Calculated properties

* 4H-SiC (space group P63mc), Mg on Si's site next to Sc on Si's site, 4H polytype, charge -1, spin 1, on the hexagonal site of Si and the quasi-cubic site of Si, about C1 symmetry: DD-PBE0 on HSE06 geometries (remark: such values missed their lab check; the ground state is unsure; not corrected for spin contamination; values under 150 MHz may be the supercell's) zero-field splitting D (spin-spin part only) -1531 MHz, size of the zero-field splitting E (spin-spin part only) 114 MHz